Computed values

- F diffusion along the Σ11 (113)[1-10] symmetric tilt grain boundary in bcc W: PBEsol (remark: the same calculation in r2SCAN missed its lab check) substitutional fluorine energy relative to the most stable fluorine state there 0.88 eV, relative energy of interstitial F, referenced to the most stable F state there 0.00 eV